At the rev-vdW-DF2 level, Ni(cyclo[C(CHCH3)CHCHCHCH])(EtCp) adsorbed on Ni-terminated δ-Ni2Si(100) (axes b < a < c) (remark: this method missed its lab check) shows a formation energy (reference species: Ni(s), CH$_4$(g), H$_2$(g)) of 10.89 eV.

According to rev-vdW-DF2, NbZn$_{16}$ (space group Cmcm) has a shortest Nb-Zn interatomic distance of 2.767 Å and a minimum Zn-Zn distance of 2.497 Å.

At the harmonic transition-state theory on optB88-vdW//rev-vdW-DF2 level, the bond-breaking step SiH$_4$* → SiH$_3$* + H* on bromine-precovered molybdenum (110), 6.2 Br nm⁻² (slab cell with a surface area of 1.12 nm²) (remark: the same calculation in rev-vdW-DF2 missed its lab check on clean surfaces' barriers; an adsorbed state may be short-lived; it may split as it lands) shows a log10(k$_1$/s⁻¹), forward step, T = 200 °C of 12.5, a log10(k$_1$/s⁻¹), forward step, T = 300 °C of 12.6 and a log10(k$_1$/s⁻¹), forward step, T = 400 °C of 12.7.

According to DD-r²SCAN, substitutional Ni in diamond (C) (ground-state structure at each charge state q) (remark: the spin is unsure) has a V$_{rel}$ (q = 0) of 8.1 Å^3, a slope of the defect formation energy versus biaxial strain in the (001) plane (tensile positive) for charge state 0 of -423 meV/%, a strain sensitivity of the defect formation energy under [110] uniaxial tensile stress, signed minimum over orientations (q = 0) of -257 meV/% and a dE_f/dε for uniaxial stress ∥ [110] (ε > 0 in tension, q = 0, max. over orientations) of -162 meV/%.

At the HSE06 on r²SCAN geometries level, an O atom (bonded to 3 In at 2.07 to 2.12 Å) in amorphous mixed oxide of indium, gallium and zinc in the atomic proportions 5:1:3 (melt-quench model no. 4, without defects) (remark: such values missed their lab check; a learned potential made the glass) shows a nuclear quadrupole coupling constant C_Q of ¹⁷O of 3.96 MHz.

At the r²SCAN with semicore states level, an O atom (bonded to 2 In and 1 Ga at 1.82 to 2.21 Å) in amorphous InGaZnO4 (cooled at 3 K/ps) (defect-free, quenched sample 2) (remark: such values missed their lab check; a learned potential made the glass) shows a nuclear quadrupole coupling constant C_Q of ¹⁷O of 4.75 MHz.

According to r²SCAN with HSE06 band edges, substitutional Ba on the C site in zincblende SiC (remark: an unsure finite-size correction) has a no-phonon line energy for electron trapping by the defect in charge state +3 of 1.12 eV, a reorganization energy for electron capture by the q = +3 defect of 0.15 eV and a PL FWHM (300 K, electron capture, initial charge +3) of 0.21 eV.

At the r²SCAN level, TiSi$_2$ (space group Fddd) (structure type C54, axis convention c > a > b, tensile axis [110], other σ$_{ij}$ = 0) shows a lateral strain in the [001] direction at 1% elongation of -0.1 %, a lateral strain in the [001] direction at 2.5% elongation of -0.1 %, a lateral strain in the [001] direction at 5% elongation of -0.3 %, a lateral strain in the [001] direction at 7.5% elongation of -0.5 %, a lateral strain in the [001] direction at 10% elongation of -0.8 % and a lateral strain in the [001] direction at 12.5% elongation of -1.1 %.

According to r²SCAN, O vacancy near the amorphous Al$_2$O$_3$/amorphous InGaZn$_4$O$_7$ interface (layer: amorphous Al$_2$O$_3$, distance from interface 2: 3.0 Å, bonded atoms: 3 Al, Fermi level: VBM of a-InGaZn$_4$O$_7$, reference: O$_2$ molecules) (remark: one site in one model; includes a wider rearrangement of the stack; not converged with the cell's size; a lower structure may be missing; not checked against measurements) has an E$_f$ (q = +2) of 2.14 eV.

At the ωB97M-V/C-PCM//B3LYP-D4 level, the aqueous cleavage of the Si-O bond of Si(OSiH3)(OH)2-OSiH3 (a cluster model of SiO2) by HCl (3 further explicit waters, etchant at 1 mol/L, its parts already together, associative path) (remark: this method missed its lab check) shows a ΔG‡ at 25 °C (maximum rise in G from the reactants or any prior minimum) of 84.1 kJ/mol and a log₁₀(k$_{TST}$/s⁻¹) per bond (25 °C, [preassociated etchant] = 1 M) of -1.9.

According to r²SCAN+rVV10 on rev-vdW-DF2 geometries, an ordered monolayer of the alcohol C8H18O (R-OH → RO* + ½ H2, R = octyl) on Ru(0001) (clean surface) (molecular coverage 5.29 nm⁻², 1 per periodic cell) (remark: not checked against measurements) has a ΔE$_{rxn}$ per molecule (vs uncoated surface + gas, negative if favourable) of -1.38 eV and a Φ$_{bare}$ of 5.17 eV.

According to B3LYP-D4/C-PCM, the second transition state in the aqueous oxidation of the Si-Si bond of SiH2(OH)-SiH2SiH3 (a cluster model of silicon) by H2O2 (3 further explicit waters, etchant at 1 mol/L, multistep oxidation; at this point: Si-O forms, Si-Si breaks, O-O breaks and H transfer) has a length of the Si–Si bond to the leaving group of 2.433 Å and an abs(ν$_{imag}$) of 485 1/cm.

At the r²SCAN+rVV10 level, one Al adatom on unsupported graphene with one missing C atom, under 4% biaxial tension (remark: this method missed its lab check) shows a depth of the deepest binding site below the free-atom energy (positive if bound) of 7.01 eV, a transition-state energy for penetration relative to the free atom of -6.98 eV, an E$_f$ at the lowest-energy site (μ_Al = bulk Al) of -3.28 eV, an energy change on moving one Al atom from the bulk to the transition state for crossing the sheet of -3.24 eV, a most favourable site energy, adatom on the perfect sheet taken as zero of -5.62 eV and an energy relative to an adatom on the pristine sheet at the transition state for passing through of -5.58 eV.

At the ωB97X-D3(BJ) level, gaseous SiClBr3⁻ (doublet, anion of: tribromochlorosilane) shows a minimum Br atomic spin population (Hirshfeld) of 0.06 and a highest Br Hirshfeld spin population of 0.23.

At the PBEsol level, interstitial O at the Σ5 (310)[001] symmetric tilt grain boundary in fluorite NiSi$_2$ (solute coverage of one atom per 0.92 nm²) (remark: not checked against measurements) shows an E$_{seg}$ at the most stable site, relative to a bulk NiSi$_2$ interstitial site (negative = bound) of -1.59 eV.

At the B3LYP-D4/C-PCM with 12 explicit outer waters level, [TaO(NH$_3$)(OH)$_3$(H$_2$O)] (solvent: water) (octahedral, S = 0) shows a mean Ta–N(ammine) distance of 2.326 Å, a Ta–oxo bond length (avg.) of 1.802 Å, a ⟨r(Ta–O$_{OH}$)⟩ of 1.976 Å, a d$_{avg}$(Ta–OH₂) of 2.307 Å, a number of solute–H···OH₂ hydrogen bonds to the outer waters of 5 and a no. of H-bonds accepted from outer H₂O of 5.

At the r²SCAN ΔSCF on r²SCAN+rVV10 geometries level, a surface Si atom (bonded to 4 N, and to F of the adsorbate; 1.7 Å below the adsorbate-free surface's top heavy atom) beside intact adsorbed WF6 on amorphous Si3N4 with 4.3 NH2 and 4.3 NH per nm² (coverage 0.86 per nm²) (remark: its lab check passed, but had no case like this; one small patch, and a learned potential made the glass; the surface is metastable, as it has a lower form; partly dissociated, with a bond stretched by over 18%) shows an E$_B$(Si 2p3/2) (adsorbate-free surface E$_{vac}$ = 0, calibrated to one experimental line) of 105.80 eV, a ΔBE(Si 2p3/2) vs. the substrate peak of 0.56 eV, a Si 2p3/2 CLS in the initial-state approximation, relative to the substrate peak of 0.54 eV and a final-state (screening) contribution to the Si 2p3/2 binding energy shift from the substrate line of 0.02 eV.

At the HSE06 on r²SCAN geometries level, a Ga atom (bonded to 5 O; 3.88 Å from the defect) at an O vacancy (charge +2; the missing O was bonded to 3 Ga; nearest metals Ga at 2.0 Å, Ga at 2.1 Å, Ga at 2.5 Å, In at 3.0 Å and Ga at 3.3 Å) in amorphous In-Ga oxide (In:Ga = 1:5) (remark: such values missed their lab check; a learned potential made the glass) shows a ⁷¹Ga NMR quadrupolar coupling parameter C_Q of -15.2 MHz.

At the rev-vdW-DF2//r²SCAN+rVV10 level, the reaction O-H* + HfCp2Me2 → O-Hf(C5H5)Me2* + CpH (HfCp2Me2 = bis(cyclopentadienyl)dimethylhafnium) on amorphous Ta$_2$O$_5$ film surface with an areal OH density of 4.7/nm² (in-plane cell area 1.27 nm²) (remark: not checked against measurements; one patch of a glass that a learned potential made; the slab has a lower form) shows a reaction energy before product desorption, relative to the separated reactants of -1.20 eV, an overall reaction energy, separated reactants to separated products of -0.49 eV, a ΔE$_{rxn}$ (separated reactants → separated products, surface annealed) of -0.62 eV and a desorption energy of the gaseous by-product of 0.71 eV.

According to r²SCAN, S substituting for Ru at the Σ9 (221)[1-10] symmetric tilt grain boundary in CsCl-type RuAl (3.75 solute atoms per nm²) (remark: the solute changed the boundary's structure) has a nearest-neighbor S-Ru distance (shortest) of 2.36 Å, a nearest-neighbor S-Al distance (shortest) of 2.39 Å, a S solute Bader net charge of -1.13 e and a solute-induced expansion normal to the boundary (relative to the clean boundary) of 0.19 Å.

According to r²SCAN, a defect of charge +2 consisting of holes self-trapped as a peroxide in an amorphous oxide of indium, gallium and zinc in the atomic ratio 5:1:6 (on atoms within a few Å of an O site at the top of the valence band, originally bonded to Ga at 1.88 Å, Zn at 2.00 Å, In at 2.15 Å, Zn at 2.17 Å) (remark: a learned potential made the glass; not checked against measurements, and a related check on crystals missed; one site in one model; includes a lasting rearrangement of the glass; the holes would rather be in the valence band) has a (0/2+) defect level below the bottom of the conduction band of 1.12 eV and a (0/2+) defect level above the top of the valence band of -0.02 eV.

At the ωB97M-V//ωB97X-D3(BJ) level, the gas-phase ligand exchange Ir(acac)(CO)2 + Zn(C2H5)2 → Ir(C2H5)(CO)2 + Zn(C2H5)(acac) (acac: acetylacetonate) (remark: not checked against measurements; DFT didn't confirm the whole path; part of the path wasn't followed, so the barrier may be higher) shows an activation enthalpy ΔH‡ at 298 K relative to separated reactants (singlet pathway) of 19.7 kJ/mol.

At the HSE06 level, an interstitial Se atom inside a free-standing 2H-WSe$_2$ monolayer at −2% biaxial strain (remark: the same atoms are lower as another defect; may be a broken-symmetry spin state; such sites, shapes and spins missed their lab check) shows a net spin magnetic moment (q = 0) of 0.0 μB.

At the HSE06 (partly with r²SCAN force constants) + T-matrix and Boltzmann transport level, Hf on Be's site in wurtzite BeO (space group P63mc) (charge +2, no free-carrier scattering, averaged over directions) (remark: the same calculation in r2SCAN missed its lab check on dopants that give free carriers; the defect's scattering is probably a little low; rough, as a distortion around the defect is nearly unstable) shows a threshold defect concentration (10% decrease in lattice thermal conductivity κ$_{lat}$, 300 K) of 3.1e+18 cm⁻³ and a threshold defect concentration (50% decrease in lattice thermal conductivity κ$_{lat}$, 300 K) of 4.5e+19 cm⁻³.